Simulation summary

DFT-LDA gives intermetallic Cu$_{12}$AlSn$_{3}$ (P$\bar{6}$m2) (remark: doubtful: it includes the strain energy of another functional's geometry) a mixing enthalpy with respect to P63/mmc Cu$_{3}$Sn and P63/mmc Cu$_{3}$Al of 15.52 meV per atom.